First-principles data

DFT-r2SCAN predicts that Mn substituting for Ti in Ruddlesden-Popper Sr2TiO4 (I4/mmm) (1 in 5) has a cell parameter a of 3.865 Å, a c-axis length of 12.57 Å, an average bond length at the dopant site (6 nearest neighbors) of 1.911 Å and a relative change in volume per atom of -1.290 %.

DFT-r2SCAN gives a Sc atom occupying an Ir lattice site (ScIr) in CsCl-type IrAl (3.12% Sc) a cell parameter a of 3.003 Å, an average bond length at the dopant site (8 nearest neighbors) of 2.699 Å and a relative change in volume per atom of 0.940 %.

DFT-r2SCAN gives a S atom occupying a P lattice site (SP) (site 5 of 5) in In₄Al₂P₅Sb (#1) (1 in 10) a cell parameter a of 4.172 Å, a unit cell dimension b of 7.179 Å, a c-axis length of 11.01 Å, an average bond length at the dopant site (4 nearest neighbors) of 2.609 Å and a relative change in volume per atom of 1.104 %.

DFT-r2SCAN predicts that Sc₃In₂Al₂N₇ (#166) has a cell parameter a of 3.131 Å and a c-axis length of 53.86 Å.

DFT-HSE06 predicts that Pb₇S₃Se₃Te (#1) has a cell parameter a of 4.338 Å, a unit cell dimension b of 9.698 Å and a c-axis length of 10.62 Å.

DFT-PBEsol predicts that a Fe atom occupying a Co lattice site (FeCo) (site 1 of 4) in Co₃Pd₂ (#187) (16.7% Fe) has a cell parameter a of 2.616 Å, a c-axis length of 20.91 Å, an average bond length at the dopant site (12 nearest neighbors) of 2.585 Å and a relative change in volume per atom of 0.834 %.

DFT-r2SCAN predicts that a Bi atom occupying a Sn lattice site (BiSn) in Ag₂MnSnS₄ (#82) (1 in 4) has a cell parameter a of 5.833 Å, a c-axis length of 11.23 Å, an average bond length at the dopant site (4 nearest neighbors) of 2.620 Å and a relative change in volume per atom of 1.175 %.

DFT-r2SCAN gives a W atom occupying a Mo lattice site (WMo) in A15 Mo₃Ge (16.7% W) a cell parameter a of 4.939 Å, an average bond length at the dopant site (14 nearest neighbors) of 2.869 Å and a relative change in volume per atom of 0.274 %.

DFT-r2SCAN gives a N atom occupying an O lattice site (NO) in cubic perovskite strontium ferrate(IV) (#221) (1 in 24) a cell parameter a of 3.822 Å, an average bond length at the dopant site (2 nearest neighbors) of 1.858 Å and a relative change in volume per atom of -0.413 %.

DFT-r2SCAN predicts that InAl₂P₂Sb (#8) has a cell parameter a of 13.60 Å, a unit cell dimension b of 4.130 Å, a c-axis length of 5.850 Å and a conventional-cell β of 115.0 deg.

DFT-r2SCAN predicts that a vanadium atom occupying a W lattice site in a sheet of WOF₃ (1 in 4) has a cell parameter a of 5.478 Å, a unit cell dimension b of 5.499 Å, a height difference Δz between the highest and lowest atoms of 3.639 Å, an average bond length at the dopant site (6 nearest neighbors) of 1.907 Å and a relative change in area per atom of -1.315 %.

DFT-r2SCAN gives ScZn₂SbO₆ (#146) a cell parameter a of 5.230 Å and a c-axis length of 14.04 Å.

DFT-r2SCAN gives a Sb atom occupying an As lattice site (SbAs) (site 2 of 3) in In₆NAs₅ (#8) (1 in 15) a cell parameter a of 7.248 Å, a unit cell dimension b of 12.63 Å, a c-axis length of 7.249 Å, an average bond length at the dopant site (4 nearest neighbors) of 2.769 Å and a relative change in volume per atom of 1.256 %.

DFT-PBEsol predicts that W substituting for Cr in VMo2CrO6 (R3) (1 in 4) has a cell parameter a of 4.621 Å, a c-axis length of 15.82 Å, an average bond length at the dopant site (6 nearest neighbors) of 2.053 Å and a relative change in volume per atom of 1.304 %.

DFT-r2SCAN gives ordered Hf₀.₃₇₅Zr₀.₆₂₅N (#156) a cell parameter a of 3.170 Å and a c-axis length of 21.86 Å.

DFT-r2SCAN gives a Hf atom occupying an Y lattice site (HfY) in SrY₂Sn₉ (#123) (1 in 4) (remark: doubtful: the cells may differ in a second way, such as a distortion that only some of them made, so their differences needn't come from the stated change) a cell parameter a of 4.756 Å, a c-axis length of 14.19 Å, an average bond length at the dopant site (12 nearest neighbors) of 3.246 Å and a relative change in volume per atom of 0.335 %.

DFT-PBEsol predicts that Sb₄In₂Se₃S₅Cl₂ (#1) has a cell parameter a of 6.496 Å, a unit cell dimension b of 7.781 Å, a c-axis length of 8.291 Å, a mean separation ⟨d⟩ between selenium and its 3 closest neighbors of 2.740 Å and a mean separation ⟨d⟩ between sulfur and its 3 closest neighbors of 2.619 Å.

r2SCAN+D3(BJ) gives a Ta atom occupying an In lattice site (TaIn) (6-fold site) in In₃Se₄ (#166) (8.33% Ta) a cell parameter a of 4.019 Å, a c-axis length of 38.71 Å, an average bond length at the dopant site (6 nearest neighbors) of 2.614 Å and a relative change in volume per atom of 2.342 %.

DFT-r2SCAN gives a La atom occupying a Zr lattice site (LaZr) in ZrNbO₄F (#17) (1 in 4) a cell parameter a of 4.216 Å, a unit cell dimension b of 6.277 Å, a c-axis length of 7.373 Å, an average bond length at the dopant site (7 nearest neighbors) of 2.398 Å and a relative change in volume per atom of 4.557 %.

r2SCAN+D3(BJ) predicts that As substituting for Te in SbTeBr (C2/m) (1 in 12) has a cell parameter a of 15.00 Å, a unit cell dimension b of 4.139 Å, a c-axis length of 7.179 Å, an average bond length at the dopant site (3 nearest neighbors) of 2.701 Å and a relative change in volume per atom of -1.489 %.

DFT-r2SCAN predicts that Cd₄SnS₄Se (#160) has a cell parameter a of 3.936 Å and a c-axis length of 48.29 Å.

DFT-r2SCAN gives Ti₄MoIr₃ (#139) a cell parameter a of 4.404 Å, a c-axis length of 12.32 Å, a calculated density of 12.02 g/cm^3, an average nearest-neighbor distance ⟨d_NN⟩ of 2.678 Å and a smallest interatomic separation of 2.676 Å.

HSE06+D3 gives PbMn₂I₆ (#12) a cell parameter a of 18.67 Å, a unit cell dimension b of 4.270 Å, a c-axis length of 8.894 Å, a calculated density of 5.188 g/cm^3, an average nearest-neighbor distance ⟨d_NN⟩ of 2.951 Å and a conventional-cell β of 103.1 deg.

DFT-PBEsol predicts that Bi substituting for Mo (site 3 of 3) in a sheet of W2Mo3S2Se8 (1 in 6) has a cell parameter a of 3.278 Å, a unit cell dimension b of 29.02 Å, a height difference Δz between the highest and lowest atoms of 3.609 Å, an average bond length at the dopant site (6 nearest neighbors) of 2.815 Å and a relative change in area per atom of 4.562 %.

DFT-PBEsol gives FeRhCoGa (#216) a cell parameter a of 5.818 Å.

DFT-r2SCAN predicts that an Al atom occupying a Zn lattice site (AlZn) in LaPdCuZn (#160) (1 in 8) has a cell parameter a of 4.361 Å, a c-axis length of 14.65 Å, an average bond length at the dopant site (6 nearest neighbors) of 2.566 Å and a relative change in volume per atom of 0.354 %.

HSE06+D3 gives Bi2Sb4SeTe8 (Cm) a cell parameter a of 22.22 Å, a unit cell dimension b of 4.271 Å, a c-axis length of 11.41 Å, a calculated density of 6.827 g/cm^3, an average nearest-neighbor distance ⟨d_NN⟩ of 2.973 Å and a conventional-cell β of 115.8 deg.

DFT-r2SCAN gives a Fe atom occupying an Al lattice site (FeAl) in Pt₃Al (#127) (1 in 8) a cell parameter a of 5.471 Å, a c-axis length of 7.883 Å, an average bond length at the dopant site (10 nearest neighbors) of 2.684 Å and a relative change in volume per atom of 0.007 %.

r2SCAN+D3(BJ) predicts that ordered In₀.₅Ga₀.₅Se (#51) has a cell parameter a of 16.68 Å, a unit cell dimension b of 3.886 Å and a c-axis length of 6.766 Å.

DFT-HSE06 predicts that Na2SrO2 (P-3m1) has a cell parameter a of 3.751 Å, a c-axis length of 6.181 Å, a calculated density of 3.651 g/cm^3, an average nearest-neighbor distance ⟨d_NN⟩ of 2.382 Å and a smallest interatomic separation of 2.327 Å.

r2SCAN+rVV10 gives TaWSe₂Te₂ (#156) a cell parameter a of 3.492 Å and a c-axis length of 27.20 Å.

DFT-r2SCAN predicts that a Zr atom occupying a La lattice site (ZrLa) (site 1 of 2) in La₃Ru (#62) (8.33% Zr) has a cell parameter a of 7.239 Å, a unit cell dimension b of 10.06 Å, a c-axis length of 6.626 Å, an average bond length at the dopant site (2 nearest neighbors) of 2.601 Å and a relative change in volume per atom of -3.204 %.